Simulation summary

According to GGA-PBEsol, a (112̄0)-oriented surface of rhombohedral KTaO₃ in R3̄, no. 148 (slab thickness = 5.4 Å) has a surface formation energy of 0.50 J/m2.
According to GGA-PBEsol, Mg(Na) in tetragonal NaGaO₂ in I4̄2d, no. 122 (substitution level 1/8) has a ΔE_sub of 0.20 eV.
At the r2SCAN+SOC level, triclinic Hf₃Zr₃RuS in P1, no. 1 shows a DOS within ~0.4 eV of EF of 0.624 states/eV per atom.
At the GGA-PBEsol level, tetragonal BaMn₂C₂ in I4/mmm, no. 139 shows a computed Eg of 0.00 eV.
According to HSE06 hybrid DFT, ThBi in Imma has a DOS within ~0.4 eV of EF of 0.755 states/eV per atom.
At the DFT-LDA level, BaMgPt2Al in I-4m2 (remark: doubtful: it includes the strain energy of another functional's geometry) shows an E_f of -0.84 eV per atom.
According to HSE06 hybrid DFT, a (010)-oriented surface of monoclinic Sc₂Ge₂Se₅ in Cm, no. 8 (slab thickness = 5.5 Å) has a surface formation energy of 0.15 J/m2.
At the GGA-PBEsol level, tetragonal ScZr₈ in I4/mmm, no. 139 shows an elastic stiffness c33 of 109.8 GPa, an elastic stiffness c44 of 45.63 GPa, a ν (Hill average) of 0.363, a polycrystalline longitudinal sound velocity of 4.444 km/s, a polycrystalline transverse sound velocity of 2.062 km/s and an elastic-constant Debye temperature TD of 245.8 K.
According to DFT-LDA, V(Ga) (q = 0) in tetragonal Ba₂GaBi₅ in I4mm, no. 107 (32-atom cell, μi = μi(pure element)) (remark: doubtful: it includes the strain energy of another functional's geometry) has a formation enthalpy of 0.30 eV.
At the HSE06 hybrid DFT level, a (001)-oriented surface of orthorhombic ZrPd₂Cu in Pmmn, no. 59 (slab thickness = 9.7 Å) shows a vacuum work function of 3.76 eV.
At the optB88-vdW level, a (001)-oriented surface of orthorhombic CaPdAs₂ in Cmcm, no. 63 (slab thickness = 4.6 Å) shows a DOS within ~0.2 eV of EF of 0.564 states/eV per atom.
At the optPBE-vdW level, P substituting for N (site 1 of 3) in a sheet of CuB2C8N8 (1 in 8) (remark: doubtful: it includes the strain energy of another functional's geometry) shows a ΔE_sub of 1.17 eV.
According to r2SCAN meta-GGA, a (001)-oriented surface of orthorhombic WHg₂TlF₆ in Immm, no. 71 (slab thickness = 9.7 Å) has an average nearest-neighbor distance ⟨dNN⟩ of 2.254 Å, a slab thickness between the outermost nuclei of 8.583 Å and a closest atom–atom distance of 1.854 Å.
According to r2SCAN meta-GGA, Te substituting for Cl (site 2 of 2) in Ag4Cl3Br in I-42m (1 in 12) (remark: doubtful) has a total spin magnetic moment of the cell of 0.333 μ_B and a largest local spin magnetic moment μ_spin of 0.096 μ_B.
At the r2SCAN meta-GGA level, trigonal YZr₂N₃ in P3̄m1, no. 164 shows a DOS within ~0.2 eV of EF of 0.260 states/eV per atom.
According to BEEF-vdW, the (010) surface of ZnTe in Pmmn (6.6 Å film) has an EA of 3.92 eV. In experiments on ZnTe (cubic, F-43m), the electron affinity is 3.53 eV (298 K).
At the r2SCAN+SOC level, Ge substituting for As (site 6 of 6) in Al7PAs6 in Cm (1 in 18) shows a ΔE_sub of 2.26 eV.
According to r2SCAN meta-GGA, Mg(Hf) (q = 0) (site 2 of 2) in tetragonal MgHf₃Pd₁₂ in P4/mmm, no. 123 (32-atom cell, μi = μi(pure element)) has a formation enthalpy of 1.87 eV.
According to rVV10, Ta4C2Se3S in Pm has a DOS within ~0.4 eV of EF of 0.239 states/eV per atom and an energy relative to the composition-weighted average of Ta₂CS₂ and Ta₂CSe₂ in their R3̄m forms of -0.056 meV atom⁻¹.
At the MACE-MPA-0 (machine-learned potential) level, Bi(Ti) in rhombohedral Ti₃AlC in R3̄m, no. 166 (substitution level 1/21) shows a ΔE_sub of 4.10 eV.
At the HSEsol level, tetragonal Zr₂Ir₂NiCuAl₂ in P4̄m2, no. 115 shows an incompressibility of 196 GPa.
At the HISS level, a two-dimensional crystal of trigonal CeH₂P₂O₆ in P3̄m1, no. 164 (3L) shows an EA of 4.43 eV.
According to optPBE-vdW, a (100)-oriented surface of tetragonal Lu₂Ni₂In in P4/mbm, no. 127 (slab thickness = 7.2 Å) has a vacuum work function of 3.54 eV.
At the r2SCAN+rVV10+SOC level, a (100)-oriented surface of orthorhombic Zr₂IrPtSi₂ in Pmn2₁, no. 31 (slab thickness = 7.8 Å) shows a surface formation energy of 2.75 J/m2.